First-principles data

At the HSE06 level, a neutral missing Al atom (v(Al)) in monoclinic titanium aluminum antimonide (Ti₅AlSb₂) (C2/c, monoclinic) (simulation box of 32 atoms) shows a density of states within about 0.4 eV of the Fermi level of 0.638 states/eV per atom. According to GGA-PBEsol, a (100)-oriented surface of tetragonal CaScTaIr₂ intermetallic (I4̄m2, tetragonal) (slab thickness = 4.3 Å) has a calculated band gap of 0.0 eV. According to r²SCAN, neutral C in an interstitial position (Cᵢ) in monoclinic zirconium nickel sulfide (Zr₄NiS₈) (C2/m, monoclinic) (simulation box of 26 atoms) has a density of states within about 0.4 eV of the Fermi level of 0.367 states/eV per atom. At the r2SCAN+SOC level, a (100)-oriented surface of orthorhombic Pt₂Cu intermetallic (Pnma, orthorhombic) (slab thickness = 7.6 Å) shows a work function of 5.3 eV.